DFT results

rev-vdW-DF2 gives the Sc4YN5 (100) surface (space group C2/m, #12) (14.1 Å film) a valence band maximum below the vacuum level of 4.11 eV.
PBE+D3(BJ) gives the CsCl-type CsI (110) surface (6.4 Å film) a valence band maximum below the vacuum level of 4.99 eV. When CsI (Pm-3m) is measured, the ionisation energy is 6.4 eV (photoemission threshold).
GGA-PBEsol gives a Re-for-Nb substitution (site 2 of 3) in Nb3W (space group Pmmm, #47) (under -0.8% of biaxial strain in the (100) plane ({110} on the underlying cubic axes), 1 in 24) a lattice parameter a of 3.211 Å, a b-axis length of 4.538 Å, a c of 4.599 Å, an average distance from the dopant site to its 8 nearest neighbors of 2.761 Å and a ΔV/V (per-atom volumes) of -0.536 %.
GGA-PBEsol predicts that Fe2TeSe3 (space group Pm, #6) has a mean atomic volume of 17.0 A^3/atom.
RPBE predicts that Cu2LaGe2 (space group I4/mmm, #139) has a D(E) averaged from about 0.4 eV below to about 0.4 eV above EF of 0.280 states/eV per atom.
GGA-PBE predicts that a Sc-for-Zr substitution in ZrHf (space group P-6m2, #187) (1 in 18) has a lattice parameter a of 3.220 Å, a c of 5.116 Å, an average distance from the dopant site to its 12 nearest neighbors of 3.191 Å and a ΔV/V (per-atom volumes) of -0.034 %.
DFT-LDA predicts that a sheet of ZrTe2 (space group P-3m1) (3 layers) has a D(E) averaged from about 0.2 eV below to about 0.2 eV above EF of 0.338 states/eV per atom.
MACE-MPA-0 (machine-learned potential) predicts that the TiYGe (100) surface (space group P4/nmm, #129) (4.0 Å film) has a surface energy γ of 1.30 J/m^2.
r²SCAN predicts that a Sb-for-Te substitution in Mg2SeTe (space group Pmn2_1, #31) (1 in 8) has a lattice parameter a of 4.302 Å, a b-axis length of 7.733 Å, a c of 7.145 Å, an average distance from the dopant site to its 4 nearest neighbors of 2.807 Å and a ΔV/V (per-atom volumes) of 0.000 %.
DFT-LDA gives a 2D sheet of 4Hc-TaSe2 (2 layers) a D(E) averaged from about 0.2 eV below to about 0.2 eV above EF of 0.791 states/eV per atom.
r2SCAN+rVV10 predicts that AlIn2N3 (space group P3m1, #156) has a calculated widest gap in the density of states around EF of 0.498 eV and a calculated gap between the highest occupied and lowest unoccupied levels of 0.498 eV.
GGA-PBE predicts that the Zn2STe (11-20) surface (space group P3m1, #156) (8.1 Å film) has a calculated direct band gap of 2.014 eV.